Relaxed structures from a DFT study of these cases:
- N on O's site with added H near the interface of amorphous SiO2 on amorphous InGaZnO4
- N on O's site near the interface of amorphous SiO2 on amorphous InGaZnO4

They can include metastable forms and reference structures, such as a clean host or a free molecule. Learned potentials proposed many of the starting structures, and made any amorphous part.

A periodic cell (Ga20HIn20NO149Si35Zn20), relaxed in r2SCAN:
246
Lattice="11 0 0 0 11 0 0 0 26.3236" pbc="T T T"
Si 9.366 10.029 0.046
O 9.92 0.493 0.21
O 7.676 9.994 0.174
Zn 9.071 2.097 0.374
O 6.834 1.921 0.531
Zn 0.485 5.833 0.543
O 1.568 7.537 0.504
O 4.728 3.713 0.645
Ga 6.322 0.162 0.722
O 2.187 2.54 0.707
O 2.239 10.49 0.799
In 5.424 5.816 0.923
O 9.584 6.074 0.943
O 6.686 7.47 1.118
O 10.027 9.054 1.177
O 9.175 3.284 1.889
In 8.669 7.581 1.905
Ga 0.916 8.721 1.934
Zn 2.983 3.904 1.982
In 1.934 1.02 2.178
O 1.1 4.782 2.151
O 5.999 10.787 2.471
O 4.287 5.448 2.666
Zn 4.565 9.392 2.724
Ga 10.728 3.636 2.781
Zn 7.912 2.306 2.872
O 2.691 8.485 2.854
O 10.931 7.49 3.087
O 0.733 10.284 3.094
O 0.486 2.051 3.268
O 3.207 2.559 3.443
O 6.141 2.873 3.422
O 3.499 10.941 3.37
O 8.14 8.538 3.659
Ga 5.474 4.586 3.819
Zn 3.633 7.04 3.789
Zn 7.41 10.288 3.805
O 8.54 0.84 3.89
O 6.984 5.625 3.925
Zn 0.781 5.923 3.894
In 5.022 1.188 4.049
Ga 2.191 9.899 4.197
O 5.127 8.251 4.287
O 10.32 4.564 4.387
In 10.581 0.662 4.621
H 6.808 3.008 4.791
In 9.931 8.174 4.81
O 2.387 6.145 4.919
Zn 6.816 7.42 4.887
Ga 2.54 2.218 5.166
In 8.431 4.965 5.341
O 6.242 10.926 5.287
O 1.747 0.556 5.378
O 4.705 4.584 5.489
O 7.177 3.225 5.7
O 2.603 9.007 5.715
O 10.553 9.847 5.732
O 8.543 6.973 5.835
O 4.235 1.891 5.94
Zn 5.055 9.321 6.01
O 0.159 6.976 6.114
O 1.792 3.571 6.202
Zn 10.779 3.556 6.234
N 9.96 1.825 6.255
Ga 3.059 4.981 6.285
In 7.911 1.198 6.374
Ga 1.848 7.542 6.545
Ga 5.493 3.535 6.869
O 6.188 7.925 6.978
O 9.388 4.782 7.269
In 1.955 10.49 7.261
O 2.977 6.389 7.445
Ga 9.998 6.594 7.544
O 8.099 10.471 7.538
O 6.098 1.839 7.642
Zn 9.988 9.856 7.609
O 4.229 10.136 7.574
Ga 4.483 0.951 7.713
O 6.507 4.902 7.745
O 3.9 3.913 7.944
Ga 7.498 8.783 7.942
O 2.717 1.256 8.216
Zn 10.336 1.657 8.209
O 1.553 8.604 8.193
O 9.215 8.107 8.279
Zn 5.613 6.597 8.4
O 8.446 2.231 8.545
Ga 2.349 3.008 8.542
O 0.292 10.965 8.485
Ga 7.918 4.025 8.64
O 0.535 3.212 8.821
O 0.344 6.114 8.803
Ga 6.817 1.462 9.434
In 2.254 6.944 9.418
O 4.316 7.612 9.516
O 5.015 0.689 9.708
Ga 10.743 4.639 9.698
O 6.82 9.028 9.656
In 4.743 9.59 9.772
Zn 4.816 4.107 9.932
O 8.911 4.919 9.938
O 6.577 3.288 9.979
Zn 0.888 9.639 9.987
O 3.123 3.013 10.309
O 6.238 6.079 10.475
O 3.441 5.548 10.618
O 2.823 10.102 10.762
O 7.626 0.679 10.902
In 8.336 9.63 10.936
O 10.287 10.321 10.886
In 3.127 1.101 11.027
O 1.357 7.995 11.101
Ga 7.893 5.837 11.25
O 0.501 4.965 11.357
Ga 4.742 6.721 11.358
O 9.732 2.524 11.458
Zn 2.321 4.253 11.569
O 8.935 7.291 11.687
Ga 10.547 0.901 11.83
In 7.7 2.647 11.843
O 1.248 1.598 11.99
O 4.739 8.495 12.059
O 5.672 2.509 12.396
In 0.108 6.906 12.361
Zn 10.524 3.84 12.647
O 7.592 4.633 12.618
In 2.669 8.922 12.74
O 7.558 9.472 12.867
O 3.574 1.097 13.106
O 4.546 5.71 13.107
O 9.904 0.067 13.427
O 2.166 6.859 13.414
O 2.429 4.161 13.498
Ga 5.739 9.191 13.543
Si 5.079 1.529 13.582
Zn 8.49 7.887 13.574
O 5.908 0.129 13.681
O 10.203 5.507 13.666
O 10.384 8.395 13.707
Zn 7.89 0.208 13.755
O 1.351 10.164 13.765
In 5.937 4.21 13.929
Si 3.093 5.617 13.924
In 1.865 2.026 14.019
O 8.187 2.107 14.052
Si 10.815 9.893 14.149
O 10.832 2.696 14.177
O 6.614 7.733 14.411
O 4.059 9.203 14.521
O 5.072 2.524 14.829
Si 9.44 2.556 15.008
Si 9.741 5.463 15.213
O 8.635 6.655 15.439
O 3.411 5.635 15.512
O 9.075 4.038 15.574
O 6.344 5.286 15.571
Si 6.98 6.723 15.642
O 10.366 10.034 15.718
O 2.078 2.022 16.003
O 0.036 5.709 16.135
Si 4.037 9.686 16.084
O 9.705 1.556 16.247
O 5.365 10.586 16.282
O 7.886 10.762 16.448
O 2.727 10.518 16.503
Si 9.49 0.008 16.658
Si 3.583 5.108 17.039
O 4.397 3.739 17.117
O 6.63 7.407 17.061
O 4.199 8.46 17.11
Si 6.506 0.178 17.234
Si 2.456 0.995 17.154
O 6.309 1.775 17.404
O 2.082 4.93 17.648
Si 0.576 5.516 17.632
Si 5.239 7.502 17.889
O 3.78 1.401 18.02
Si 4.96 2.506 17.964
O 4.429 6.116 17.993
O 1.264 0.895 18.246
O 9.898 10.754 18.193
O 0.582 6.998 18.295
O 10.566 4.559 18.468
O 6.485 10.518 18.714
Si 10.902 0.694 19.057
O 10.079 2.07 19.284
O 5.718 8.077 19.338
O 5.364 3.034 19.455
O 2.616 8.163 19.583
Si 10.33 3.587 19.735
Si 1.198 7.388 19.72
Si 5.887 9.606 19.895
O 4.373 9.998 20.345
O 0.228 0.017 20.481
O 3.126 3.904 20.488
O 0.197 8.373 20.524
O 1.462 6.038 20.559
O 0.644 3.559 20.662
Si 4.715 3.81 20.698
O 9.085 4.112 20.658
O 5.218 5.349 20.838
Si 3.346 8.865 20.855
Si 1.799 4.564 21.098
O 6.771 9.77 21.232
Si 0.617 9.718 21.341
O 4.048 7.681 21.731
O 2.196 9.623 21.701
Si 5.009 6.417 22.033
O 5.024 3.029 22.084
Si 8.84 3.958 22.248
O 6.489 6.949 22.348
O 7.603 2.978 22.555
O 1.934 4.718 22.703
O 10.854 9.779 22.746
O 8.905 8.002 22.772
Si 6.786 10.339 22.765
O 6.104 0.803 22.874
O 10.23 3.479 22.92
Si 6.165 2.398 23.029
O 8.524 5.388 22.998
O 8.364 10.57 23.113
Si 7.844 6.865 23.175
O 4.393 5.596 23.318
Si 9.446 9.409 23.392
O 6.117 9.317 23.798
Si 2.946 5.102 23.891
Si 10.632 3.511 24.489
O 5.865 2.803 24.582
O 2.385 6.396 24.709
O 0.795 2.426 24.774
O 3.036 3.76 24.815
O 7.566 6.914 24.783
O 9.667 9.252 24.979
O 3.034 0.977 25.079
O 10.935 4.988 25.122
O 2.878 9.126 25.052
O 9.171 3.216 25.188
Si 2.295 2.418 25.412
In 8.73 5.292 25.603
In 6.215 8.462 25.622
Si 2.775 7.623 25.7
Si 3.225 10.528 25.846
Si 6.027 3.203 26.141
O 4.322 7.307 26.199
O 6.917 4.57 26.316
O 4.843 10.354 26.259

A periodic cell (Ga20HIn20NO149Si35Zn20), relaxed in r2SCAN:
246
Lattice="11 0 0 0 11 0 0 0 26.3236" pbc="T T T"
Si 9.346 10.064 0.077
O 7.654 9.973 0.182
O 9.834 0.54 0.314
O 6.761 1.891 0.422
Zn 8.914 2.124 0.504
O 1.573 7.495 0.514
O 4.67 3.747 0.573
Zn 0.477 5.797 0.553
Ga 6.301 0.151 0.731
O 2.19 2.504 0.71
O 2.175 10.44 0.813
O 9.575 6.057 0.936
In 5.425 5.795 0.951
O 6.654 7.475 1.135
O 10.028 9.059 1.177
In 8.649 7.584 1.849
Ga 0.95 8.722 1.913
O 9.091 3.279 2.034
Zn 3.016 3.875 1.973
In 1.928 1.005 2.194
O 1.091 4.734 2.153
O 6.034 10.753 2.485
O 4.31 5.4 2.692
Zn 4.604 9.368 2.724
Ga 10.709 3.605 2.804
O 2.745 8.459 2.852
O 5.99 2.822 3.136
O 10.989 7.464 3.057
O 0.759 10.248 3.126
Zn 7.851 2.44 3.19
O 0.447 2.004 3.266
O 3.534 10.934 3.367
O 3.141 2.54 3.452
O 8.154 8.518 3.628
Ga 5.55 4.476 3.813
O 7.008 5.6 3.849
Zn 3.684 6.986 3.773
Zn 7.445 10.277 3.802
Zn 0.829 5.889 3.852
O 8.536 0.847 3.999
In 5.066 1.195 4.04
Ga 2.246 9.866 4.182
O 5.153 8.23 4.311
O 10.353 4.556 4.417
In 10.605 0.618 4.643
Zn 6.844 7.372 4.803
In 9.94 8.097 4.751
O 2.404 6.142 4.941
Ga 2.543 2.193 5.176
In 8.396 4.894 5.324
O 6.283 10.911 5.313
O 1.755 0.527 5.399
O 4.73 4.593 5.46
O 7.151 3.223 5.586
O 2.64 8.999 5.72
O 10.445 9.794 5.704
O 8.545 6.917 5.81
O 4.247 1.865 5.919
Zn 5.107 9.324 6.009
O 0.174 6.966 6.101
In 7.917 1.323 6.237
Zn 10.799 3.549 6.196
N 10.001 1.813 6.269
O 1.829 3.547 6.267
Ga 3.117 4.963 6.297
Ga 1.889 7.498 6.482
Ga 5.613 3.539 6.765
O 6.226 7.947 7.011
O 9.399 4.739 7.274
In 2.034 10.479 7.273
O 3.037 6.397 7.445
Ga 10.024 6.521 7.502
O 6.131 1.835 7.637
Zn 10.256 9.611 7.601
O 4.269 10.154 7.582
O 8.19 10.479 7.571
Ga 4.502 0.985 7.673
O 6.528 4.921 7.74
O 3.957 3.894 7.906
Ga 7.553 8.687 7.996
O 1.492 8.59 8.13
O 2.741 1.261 8.224
Zn 10.366 1.649 8.197
O 9.258 8.049 8.266
Zn 5.564 6.589 8.361
H 8.258 10.932 8.426
Ga 2.353 3.028 8.473
O 0.32 10.943 8.477
O 8.454 2.21 8.573
Ga 7.95 4.029 8.616
O 0.374 6.079 8.774
O 0.545 3.185 8.854
In 2.248 6.977 9.392
Ga 6.751 1.551 9.475
O 4.318 7.665 9.503
O 5.003 0.728 9.724
Ga 10.756 4.626 9.701
O 6.888 9.131 9.655
Zn 4.801 4.143 9.84
In 4.774 9.629 9.775
O 8.924 4.938 9.932
O 6.579 3.355 9.987
Zn 0.91 9.702 10.026
O 3.117 3.057 10.267
O 6.257 6.156 10.453
O 3.451 5.59 10.587
O 2.825 10.134 10.752
O 7.627 0.704 10.88
O 10.28 10.373 10.88
In 3.117 1.146 10.985
In 8.349 9.649 11.043
O 1.35 8.03 11.08
Ga 7.896 5.859 11.232
Ga 4.75 6.755 11.338
O 0.508 4.999 11.357
O 9.74 2.564 11.47
Zn 2.337 4.291 11.538
O 8.922 7.332 11.69
Ga 10.547 0.942 11.845
In 7.718 2.669 11.858
O 1.25 1.629 11.982
O 4.752 8.535 12.049
O 5.691 2.517 12.384
In 0.112 6.936 12.352
O 7.586 4.666 12.61
Zn 10.55 3.876 12.656
In 2.676 8.96 12.729
O 7.572 9.496 12.953
O 3.575 1.114 13.067
O 4.542 5.741 13.087
O 9.896 0.091 13.428
O 2.166 6.894 13.394
O 2.426 4.194 13.473
Si 5.074 1.545 13.561
Zn 8.491 7.874 13.604
Ga 5.731 9.205 13.563
O 5.9 0.147 13.69
O 10.2 5.543 13.665
O 10.385 8.421 13.698
O 1.347 10.191 13.753
Zn 7.877 0.23 13.86
In 5.921 4.233 13.906
Si 3.09 5.648 13.906
In 1.883 2.054 14.002
O 8.191 2.133 14.062
Si 10.813 9.918 14.145
O 10.84 2.719 14.177
O 6.576 7.715 14.399
O 4.047 9.218 14.522
O 5.042 2.55 14.801
Si 9.45 2.582 15.011
Si 9.737 5.489 15.212
O 8.617 6.675 15.426
O 3.405 5.664 15.495
O 9.081 4.062 15.575
O 6.345 5.274 15.568
Si 6.956 6.721 15.635
O 10.362 10.055 15.715
O 2.076 2.037 15.985
O 0.021 5.743 16.14
Si 4.024 9.695 16.089
O 9.71 1.577 16.248
O 5.365 10.579 16.284
O 7.883 10.789 16.433
O 2.719 10.535 16.502
Si 9.492 0.03 16.659
Si 3.571 5.124 17.021
O 6.611 7.414 17.05
Si 2.446 1.016 17.145
O 4.378 3.75 17.08
O 4.178 8.465 17.111
Si 6.498 0.189 17.234
O 6.294 1.786 17.381
O 2.07 4.948 17.628
Si 0.566 5.536 17.636
Si 4.949 2.53 17.939
Si 5.224 7.511 17.887
O 3.771 1.422 18.01
O 4.421 6.121 17.984
O 1.247 0.927 18.227
O 9.889 10.773 18.194
O 0.576 7.019 18.294
O 10.565 4.572 18.476
O 6.479 10.535 18.716
Si 10.896 0.717 19.056
O 10.062 2.086 19.285
O 5.715 8.09 19.329
O 5.362 3.08 19.415
O 2.614 8.146 19.602
Si 10.329 3.6 19.746
Si 1.181 7.398 19.728
Si 5.876 9.616 19.897
O 4.359 9.997 20.34
O 3.122 3.959 20.438
O 0.245 0.038 20.472
O 0.184 8.399 20.516
O 1.404 6.041 20.564
O 0.649 3.545 20.663
Si 4.708 3.84 20.666
O 9.101 4.137 20.682
O 5.231 5.369 20.841
Si 3.343 8.86 20.87
Si 1.791 4.573 21.086
O 6.752 9.775 21.238
Si 0.612 9.736 21.34
O 4.057 7.685 21.749
O 2.189 9.621 21.708
O 4.993 3.019 22.029
Si 5.012 6.415 22.055
Si 8.836 3.963 22.268
O 6.49 6.945 22.386
O 7.57 3.007 22.53
O 1.936 4.71 22.685
O 10.838 9.807 22.735
O 8.903 8.02 22.814
Si 6.768 10.353 22.771
O 6.087 0.82 22.865
Si 6.133 2.418 22.998
O 10.196 3.435 22.961
O 8.539 5.395 23.031
O 8.347 10.589 23.106
Si 7.85 6.873 23.21
O 4.384 5.575 23.32
Si 9.439 9.444 23.406
O 6.101 9.339 23.814
Si 2.938 5.063 23.89
O 5.811 2.868 24.526
Si 10.602 3.445 24.535
O 2.374 6.348 24.72
O 0.768 2.358 24.794
O 3.001 3.7 24.78
O 7.57 6.919 24.816
O 9.686 9.339 24.989
O 3.013 0.923 25.099
O 10.929 4.928 25.145
O 2.86 9.084 25.064
O 9.15 3.17 25.253
Si 2.274 2.37 25.416
In 8.718 5.257 25.605
In 6.186 8.454 25.63
Si 2.773 7.577 25.705
Si 3.19 10.479 25.873
Si 5.977 3.207 26.099
O 4.321 7.271 26.189
O 6.903 4.548 26.321
O 4.8 10.307 26.32

A periodic cell (Ga20HIn20NO149Si35Zn20), relaxed in r2SCAN:
246
Lattice="11 0 0 0 11 0 0 0 26.3236" pbc="T T T"
O 4.766 10.301 0.018
Si 9.321 10.077 0.094
O 7.628 9.975 0.174
O 9.784 0.553 0.38
O 6.73 1.892 0.407
O 1.56 7.489 0.517
Zn 8.86 2.141 0.586
O 4.651 3.754 0.574
Zn 0.462 5.796 0.571
Ga 6.277 0.157 0.726
O 2.199 2.505 0.737
O 2.125 10.431 0.809
In 5.411 5.798 0.937
O 9.558 6.037 0.974
O 6.656 7.466 1.144
O 10.001 9.052 1.18
In 8.644 7.571 1.897
Ga 0.935 8.73 1.905
Zn 3.001 3.885 2.005
O 9.037 3.265 2.138
In 1.896 1.006 2.198
O 1.071 4.736 2.171
O 6.018 10.759 2.477
O 4.316 5.402 2.688
Zn 4.592 9.375 2.713
Ga 10.686 3.615 2.827
O 2.724 8.463 2.85
O 5.981 2.827 3.137
O 10.974 7.477 3.066
O 0.745 10.252 3.136
O 0.425 2.006 3.267
O 3.501 10.955 3.333
Zn 7.847 2.439 3.377
O 3.115 2.582 3.518
O 8.159 8.505 3.688
Ga 5.565 4.491 3.798
Zn 3.68 6.989 3.758
Zn 7.38 10.243 3.819
O 7.022 5.612 3.922
Zn 0.818 5.91 3.876
In 5.03 1.21 4.028
O 8.526 0.774 4.07
Ga 2.241 9.866 4.178
O 5.152 8.214 4.269
O 10.367 4.56 4.454
In 10.616 0.608 4.645
In 9.97 8.145 4.78
O 2.43 6.099 4.925
Zn 6.844 7.374 4.886
Ga 2.563 2.208 5.241
O 6.174 10.885 5.275
O 1.784 0.547 5.417
In 8.395 4.887 5.392
O 7.223 3.149 5.548
O 4.77 4.569 5.458
O 2.688 9 5.707
O 10.636 9.789 5.739
O 8.626 6.904 5.862
O 4.27 1.887 5.963
Zn 5.048 9.298 5.978
O 0.224 6.97 6.08
Zn 10.795 3.551 6.173
In 7.924 1.197 6.269
N 10.024 1.82 6.262
Ga 3.179 4.995 6.289
O 1.871 3.543 6.457
Ga 1.911 7.524 6.506
Ga 5.672 3.503 6.743
O 6.244 7.929 6.945
O 9.485 4.733 7.326
In 2.023 10.475 7.266
O 3.08 6.414 7.431
Ga 10.012 6.586 7.456
O 8.187 10.475 7.475
O 6.192 1.809 7.62
Zn 10.067 9.793 7.596
O 4.266 10.131 7.588
Ga 4.562 0.944 7.684
O 6.632 4.918 7.658
O 4.085 3.937 7.925
Ga 7.554 8.802 7.904
Zn 10.277 1.533 8.159
O 1.576 8.592 8.159
O 2.786 1.254 8.258
Zn 5.641 6.594 8.331
O 9.258 8.082 8.278
Ga 2.498 3.044 8.399
O 0.349 10.953 8.491
O 8.522 2.237 8.615
Ga 7.982 4.025 8.618
O 0.435 6.066 8.704
O 0.61 3.119 9.142
Ga 6.885 1.466 9.421
In 2.298 6.98 9.389
O 4.367 7.63 9.491
O 6.867 9.055 9.618
O 5.075 0.703 9.697
Ga 10.714 4.77 9.716
In 4.791 9.603 9.756
O 6.623 3.303 9.946
Zn 4.874 4.147 9.876
O 8.906 4.97 9.949
H 0.713 2.641 9.999
Zn 0.914 9.663 9.992
O 3.148 3.076 10.239
O 6.233 6.064 10.454
O 3.446 5.595 10.594
O 2.854 10.124 10.739
O 7.661 0.692 10.926
In 3.175 1.137 10.912
In 8.355 9.617 10.936
O 10.293 10.336 10.868
O 1.366 8.021 11.078
Ga 7.881 5.879 11.253
Ga 4.752 6.748 11.33
O 9.745 2.571 11.442
O 0.512 5.016 11.358
Zn 2.359 4.3 11.535
O 8.931 7.33 11.687
Ga 10.525 0.921 11.803
O 1.235 1.66 11.823
In 7.706 2.694 11.813
O 4.755 8.516 12.04
O 5.674 2.545 12.357
In 0.136 6.951 12.376
Zn 10.514 3.894 12.644
O 7.597 4.669 12.618
In 2.684 8.976 12.713
O 7.559 9.488 12.867
O 3.556 1.143 13.013
O 4.541 5.734 13.088
O 9.897 0.106 13.399
O 2.17 6.904 13.399
Si 5.059 1.557 13.524
O 2.412 4.198 13.461
Ga 5.736 9.21 13.536
O 5.878 0.152 13.629
Zn 8.497 7.913 13.589
Zn 7.863 0.251 13.673
O 10.213 5.549 13.666
O 10.394 8.44 13.694
O 1.343 10.236 13.716
In 1.859 2.045 13.935
In 5.926 4.229 13.911
Si 3.087 5.649 13.903
O 8.178 2.13 14.015
O 10.829 2.697 14.133
Si 10.814 9.943 14.127
O 6.602 7.749 14.401
O 4.048 9.229 14.501
O 5.039 2.54 14.78
Si 9.435 2.565 14.974
Si 9.732 5.482 15.208
O 8.624 6.675 15.426
O 9.071 4.048 15.533
O 3.39 5.665 15.493
O 6.339 5.298 15.555
Si 6.965 6.739 15.632
O 10.36 10.072 15.693
O 2.083 2.027 15.919
O 0.011 5.711 16.149
Si 4.026 9.703 16.071
O 9.685 1.574 16.22
O 5.363 10.591 16.262
O 2.713 10.533 16.482
O 7.877 10.767 16.474
Si 9.479 0.029 16.65
Si 3.565 5.128 17.018
O 6.613 7.421 17.049
Si 2.442 1.026 17.1
O 4.384 3.76 17.061
O 4.18 8.471 17.091
Si 6.487 0.19 17.235
O 6.291 1.791 17.373
O 2.068 4.94 17.632
Si 0.559 5.517 17.645
Si 4.944 2.534 17.922
Si 5.22 7.517 17.878
O 3.761 1.431 17.972
O 4.415 6.128 17.976
O 1.239 0.969 18.18
O 9.91 10.771 18.176
O 0.559 7.003 18.295
O 10.567 4.553 18.494
O 6.428 10.55 18.723
Si 10.911 0.719 19.036
O 10.059 2.071 19.296
O 5.699 8.094 19.324
O 5.341 3.081 19.404
O 2.593 8.12 19.613
Si 1.151 7.387 19.734
Si 10.327 3.582 19.766
Si 5.844 9.619 19.901
O 0.296 0.032 20.438
O 3.114 3.989 20.43
O 4.324 9.982 20.35
O 0.157 8.397 20.511
O 1.353 6.031 20.579
O 0.646 3.522 20.686
Si 4.698 3.841 20.659
O 9.102 4.119 20.704
O 5.245 5.359 20.85
Si 3.323 8.833 20.881
Si 1.776 4.57 21.096
O 6.719 9.777 21.243
Si 0.601 9.732 21.332
O 2.167 9.58 21.73
O 4.05 7.663 21.753
O 4.97 3.008 22.017
Si 5.014 6.402 22.065
Si 8.823 3.956 22.291
O 6.487 6.944 22.402
O 7.545 3.013 22.544
O 1.932 4.704 22.692
O 10.805 9.841 22.711
O 8.899 8.03 22.835
Si 6.737 10.353 22.778
O 6.058 0.82 22.873
Si 6.105 2.419 22.999
O 10.168 3.414 23.004
O 8.538 5.397 23.04
O 8.315 10.595 23.109
Si 7.85 6.876 23.223
O 4.383 5.56 23.328
Si 9.422 9.467 23.41
O 6.074 9.339 23.824
Si 2.932 5.056 23.897
O 5.771 2.877 24.521
Si 10.58 3.438 24.578
O 2.37 6.345 24.721
O 0.751 2.357 24.837
O 2.983 3.697 24.793
O 7.57 6.924 24.828
O 9.691 9.391 24.993
O 2.994 0.922 25.117
O 2.837 9.082 25.066
O 10.912 4.933 25.162
O 9.142 3.169 25.319
Si 2.264 2.371 25.439
In 8.706 5.264 25.627
In 6.183 8.455 25.641
Si 2.759 7.574 25.707
Si 3.161 10.473 25.884
Si 5.952 3.21 26.094
O 4.31 7.279 26.193
O 6.882 4.549 26.309

A periodic cell (Ga20HIn20NO149Si35Zn20, charge +5, net moment 1 μB), relaxed in r2SCAN:
246
Lattice="11 0 0 0 11 0 0 0 26.3236" pbc="T T T"
O 6.839 4.503 0.027
O 4.662 10.238 0.045
Si 9.169 10.112 0.146
O 7.499 9.878 0.155
O 6.624 1.85 0.441
O 1.478 7.442 0.449
O 4.584 3.715 0.527
Zn 0.363 5.748 0.511
Zn 8.745 2.183 0.61
Ga 6.186 0.107 0.727
O 2.182 2.429 0.671
O 1.968 10.298 0.724
O 9.491 0.499 0.833
In 5.304 5.753 0.815
O 9.432 6.038 0.931
O 9.854 8.963 1.133
O 6.311 7.603 1.298
Ga 0.696 8.735 1.598
In 8.375 7.531 1.738
Zn 3.031 3.785 1.89
In 1.922 0.931 2.079
O 1.042 4.636 2.091
O 9.01 3.287 2.217
Zn 5.181 8.854 2.5
O 6.06 10.662 2.523
O 3.29 8.253 2.61
O 4.409 5.272 2.67
Ga 10.711 3.514 2.804
O 0.207 7.426 3.001
O 0.361 1.839 3.087
O 0.839 10.016 3.055
O 3.361 0.014 3.328
O 6.039 2.668 3.288
Zn 7.904 2.379 3.428
O 3.095 2.64 3.496
O 8.174 8.486 3.588
Zn 0.991 5.802 3.664
Zn 3.939 6.824 3.743
Ga 2.514 9.466 3.716
Ga 5.619 4.377 3.78
Zn 7.504 10.266 3.832
O 7.076 5.506 3.935
In 4.972 1.056 4.004
In 10.689 0.373 4.349
O 8.616 0.846 4.386
O 5.288 8.087 4.46
O 10.534 4.337 4.556
In 10.033 8.08 4.569
O 2.524 6.056 4.865
Zn 6.975 7.303 4.939
Ga 2.522 2.263 5.173
In 8.548 4.822 5.264
O 6.239 10.813 5.314
O 4.847 4.46 5.48
O 2.507 9.075 5.517
O 1.324 0.936 5.584
O 10.241 9.828 5.604
O 7.397 3.099 5.739
O 8.722 6.856 5.759
O 4.113 1.626 5.922
O 0.24 7.118 6.058
Ga 1.999 7.427 6.105
Zn 5.146 9.235 6.057
In 7.643 1.048 6.355
Zn 0.037 3.751 6.44
Ga 3.314 5.018 6.354
O 1.992 3.622 6.478
Ga 5.822 3.581 6.831
In 2.094 10.625 7.003
O 6.391 8.031 7.101
N 10.093 2.098 7.328
O 9.558 4.812 7.293
O 3.02 6.572 7.359
Ga 10.006 6.667 7.38
Zn 10.275 9.61 7.49
O 4.19 10.102 7.528
Ga 4.507 0.916 7.672
O 6.104 1.86 7.743
O 6.712 5.011 7.704
O 8.381 10.606 7.723
O 4.153 4.058 7.937
O 10.735 1.173 7.958
O 8.889 2.355 8.1
Ga 7.629 8.919 8.098
O 1.064 9.354 8.232
O 2.715 1.268 8.319
O 9.268 8.091 8.295
Ga 2.608 3.097 8.442
Zn 5.795 6.695 8.417
Ga 8.116 4.131 8.559
O 0.446 6.274 8.676
O 0.789 3.486 9.017
Zn 9.176 0.673 9.276
H 0.436 2.644 9.348
In 2.319 6.988 9.358
O 4.348 7.64 9.458
O 4.873 0.591 9.709
Ga 10.812 4.967 9.741
Zn 5.014 4.3 9.841
O 6.912 9.114 9.795
O 6.862 3.339 9.868
O 8.984 5.036 9.944
In 4.792 9.536 9.929
Ga 6.349 1.569 10.014
O 3.361 3.072 10.242
Zn 0.978 9.636 10.158
O 6.213 6.05 10.438
O 3.449 5.618 10.573
O 10.306 10.588 10.587
O 7.841 0.709 10.677
In 3.043 1.134 10.89
O 2.836 10.092 10.858
O 1.397 7.965 11.055
Ga 7.895 5.91 11.234
In 8.421 9.532 11.199
O 9.829 2.598 11.362
O 0.609 5.071 11.374
Ga 4.732 6.732 11.381
Zn 2.443 4.246 11.508
O 8.886 7.387 11.705
Ga 10.628 1.004 11.905
O 1.295 1.75 11.904
O 5.855 2.087 11.888
In 7.885 2.726 11.986
O 4.823 8.511 12.05
In 0.271 6.921 12.468
Zn 10.715 3.893 12.645
O 7.536 4.697 12.591
In 2.753 9.006 12.831
O 3.618 1.154 12.938
O 4.562 5.734 13.069
O 7.643 9.483 13.103
O 9.884 0.002 13.259
Si 5.172 1.49 13.279
O 2.412 4.218 13.445
O 2.236 6.93 13.431
O 5.901 0.095 13.643
O 10.199 5.549 13.639
Ga 5.779 9.142 13.637
Zn 8.567 7.834 13.7
O 10.466 8.432 13.66
O 1.36 10.292 13.694
Si 3.116 5.64 13.923
In 1.986 2.056 14.005
O 8.264 2.076 14.021
O 10.876 2.632 14.075
In 6.012 4.471 14.052
Si 10.84 9.945 14.106
Zn 7.829 0.174 14.157
O 5.258 2.647 14.365
O 6.596 7.607 14.408
O 4.074 9.184 14.541
Si 9.514 2.575 14.982
Si 9.798 5.493 15.221
O 9.119 4.057 15.488
O 3.508 5.63 15.474
O 8.7 6.708 15.461
O 10.336 10.095 15.64
O 6.486 5.29 15.775
Si 7.041 6.768 15.75
O 2.155 2.055 15.963
O 0.105 5.697 16.106
Si 4.034 9.687 16.126
O 9.761 1.591 16.216
O 5.396 10.554 16.236
O 7.889 10.846 16.342
O 2.731 10.548 16.484
Si 9.511 0.054 16.653
O 4.415 3.702 16.982
Si 3.627 5.097 17.026
O 6.655 7.543 17.089
O 4.182 8.456 17.136
Si 6.492 0.182 17.228
Si 2.451 1.026 17.156
O 6.279 1.775 17.35
O 2.122 4.949 17.604
Si 0.612 5.535 17.641
Si 4.952 2.531 17.949
Si 5.245 7.519 17.927
O 3.769 1.423 18.027
O 4.515 6.086 17.951
O 1.197 0.968 18.164
O 9.871 10.792 18.176
O 0.611 7.03 18.253
O 10.585 4.58 18.454
O 6.485 10.493 18.677
Si 10.87 0.762 19.052
O 10.008 2.118 19.261
O 5.36 3.142 19.39
O 5.709 8.074 19.372
O 2.618 8.117 19.625
Si 10.308 3.626 19.742
Si 1.159 7.413 19.719
Si 5.869 9.614 19.901
O 3.106 4.052 20.335
O 4.352 9.996 20.334
O 0.242 0.08 20.451
O 0.161 8.439 20.47
O 0.638 3.512 20.637
Si 4.678 3.904 20.634
O 1.303 6.041 20.553
O 9.116 4.222 20.703
O 5.231 5.416 20.861
Si 3.325 8.871 20.884
Si 1.759 4.577 21.031
O 6.767 9.795 21.217
Si 0.587 9.765 21.314
O 2.159 9.641 21.698
O 4.032 7.713 21.797
O 4.898 3.072 22.004
Si 4.981 6.438 22.085
Si 8.791 4.029 22.275
O 7.481 3.129 22.495
O 6.451 6.978 22.477
O 1.919 4.654 22.631
O 10.791 9.841 22.701
Si 6.723 10.422 22.725
O 6.043 0.885 22.761
Si 6.066 2.473 22.934
O 10.104 3.422 22.998
O 8.861 8.088 23.044
O 8.285 10.665 23.116
O 8.513 5.442 23.153
O 4.342 5.574 23.343
Si 7.794 6.928 23.319
Si 9.414 9.574 23.444
Si 2.899 4.989 23.84
O 5.991 9.451 23.773
O 5.763 2.864 24.494
Si 10.512 3.36 24.56
O 2.944 3.611 24.726
O 2.261 6.223 24.712
O 0.677 2.277 24.826
O 7.435 6.941 24.938
O 2.785 8.998 24.991
O 9.734 9.698 25.029
O 2.917 0.827 25.082
O 10.822 4.848 25.186
O 9.072 3.071 25.31
Si 2.213 2.296 25.358
In 8.642 5.194 25.541
In 5.976 8.475 25.512
Si 2.676 7.49 25.614
Si 3.069 10.379 25.824
Si 5.898 3.165 26.06
O 4.243 7.2 26.063
